HISS gives the H–F complex (H_i–F_O) in α-quartz silicon(IV) oxide (net spin moment: 1 μB for charge -1, 0 μB for charge -2) (remark: it has rearranged away from the named sites; one charge is never the lowest (negative U); the pair isn't bound at some charges; one vibration describes it poorly; such values missed their lab check) a Huang–Rhys factor on the q = -1 potential energy surface, starting from the q = -2 structure of 52, an effective phonon frequency ħΩ for charge state -1 in the -1/-2 configuration coordinate diagram of 32 meV, a Huang–Rhys factor on the q = -2 potential energy surface, starting from the q = -1 structure of 59, an effective phonon frequency ħΩ for charge state -2 in the -1/-2 configuration coordinate diagram of 34 meV and a PL FWHM (0 K, hole capture, initial charge -2) of 0.65 eV.

DD-r2SCAN gives the O–O complex (O_i–O_N) in beta-trisilicon tetranitride (space group P63/m, hexagonal) (3-fold Si-coordinated N site, mean distance 1.74 Å, total magnetic moment 1 μB for q = -2 and 0 μB for q = -3) (remark: one charge is never the lowest (negative U); one vibration describes it poorly; such values missed their lab check) a Huang–Rhys factor on the q = -2 potential energy surface, starting from the q = -3 structure of 36, an effective phonon frequency ħΩ for charge state -2 in the -2/-3 configuration coordinate diagram of 51 meV, a Huang–Rhys factor on the q = -3 potential energy surface, starting from the q = -2 structure of 40, an effective phonon frequency ħΩ for charge state -3 in the -2/-3 configuration coordinate diagram of 44 meV and a PL FWHM (0 K, hole capture, initial charge -3) of 0.51 eV.

DD-r2SCAN predicts that a Ni substitutional on Zr (Ni_Zr) in monoclinic zirconium(IV) oxide (space group P21/c, monoclinic) (net spin moment: 2 μB for charge -2, 1 μB for charge -3) (remark: one vibration describes it poorly; such values missed their lab check) has a Huang–Rhys factor on the q = -2 potential energy surface, starting from the q = -3 structure of 55, an effective phonon frequency ħΩ for charge state -2 in the -2/-3 configuration coordinate diagram of 25 meV and an effective phonon frequency ħΩ for charge state -3 in the -2/-3 configuration coordinate diagram of 18 meV.

HSE06 hybrid DFT predicts that an O substitutional on As (O_As) in zinc-blende aluminium arsenide (space group F-43m, cubic) (net spin moment: 1 μB for charge 0, 0 μB for charge -1) (remark: one vibration describes it poorly; such values missed their lab check) has a Huang–Rhys factor on the q = 0 potential energy surface, starting from the q = -1 structure of 59, an effective phonon frequency ħΩ for charge state 0 in the 0/-1 configuration coordinate diagram of 15 meV, a Huang–Rhys factor on the q = -1 potential energy surface, starting from the q = 0 structure of 29, an effective phonon frequency ħΩ for charge state -1 in the 0/-1 configuration coordinate diagram of 22 meV and a PL FWHM (0 K, hole capture, initial charge -1) of 0.24 eV.

r2SCAN meta-GGA gives a B substitutional on Mg (B_Mg) in cubic MgO (magnesium monoxide) (space group Fm-3m, cubic) (net spin moment: 1 μB for charge 0, 0 μB for charge -1) (remark: one vibration describes it poorly; from an extrapolated curve; such values missed their lab check) a Huang–Rhys factor on the q = -1 potential energy surface, starting from the q = 0 structure of 29.

r2SCAN meta-GGA predicts that a vacancy on the Sc sublattice (V_Sc) in cubic scandium sesquioxide (6-fold O-coordinated Sc site, mean distance 2.12 Å, total magnetic moment 0 μB for q = -1 and 1 μB for q = -2, metastable configuration for q = -2) (remark: one charge is never the lowest (negative U); one vibration describes it poorly; from an extrapolated curve; such values missed their lab check) has a Huang–Rhys factor on the q = -1 potential energy surface, starting from the q = -2 structure of 13.

HISS gives the H–Ti complex (H_i–Ti_Si) in 4H-carborundum (Si_k site, net magnetic moment 0 μB when the charge is +1 and 1 μB when it is 0) (remark: one charge is never the lowest (negative U); one vibration describes it poorly; such values missed their lab check) a Huang–Rhys factor on the q = +1 potential energy surface, starting from the q = 0 structure of 16, an effective phonon frequency ħΩ for charge state +1 in the +1/0 configuration coordinate diagram of 41 meV, a Huang–Rhys factor on the q = 0 potential energy surface, starting from the q = +1 structure of 18, an effective phonon frequency ħΩ for charge state 0 in the +1/0 configuration coordinate diagram of 34 meV, a 0 K emission peak width (FWHM) for capture of a CBM electron by the +1 charge state of 0.34 eV and a PL FWHM (0 K, hole capture, initial charge 0) of 0.32 eV.

r2SCAN meta-GGA gives a Ge substitutional on Y (Ge_Y) in cubic yttrium sesquioxide (6-fold O-coordinated Y site, mean distance 2.28 Å, total magnetic moment 0 μB for q = -1 and 1 μB for q = -2, metastable configuration for q = -1) (remark: one vibration describes it poorly; such values missed their lab check) a Huang–Rhys factor on the q = -1 potential energy surface, starting from the q = -2 structure of 59, an effective phonon frequency ħΩ for charge state -1 in the -1/-2 configuration coordinate diagram of 21 meV and an effective phonon frequency ħΩ for charge state -2 in the -1/-2 configuration coordinate diagram of 20 meV.

HISS predicts that the vacancy–Te complex (V_As–Te_As) in zinc-blende gallium monoarsenide (space group F-43m, cubic) (net spin moment: 1 μB for charge +1, 0 μB for charge 0) (remark: one charge is never the lowest (negative U); one vibration describes it poorly; from an extrapolated curve; such values missed their lab check) has a Huang–Rhys factor on the q = +1 potential energy surface, starting from the q = 0 structure of 66.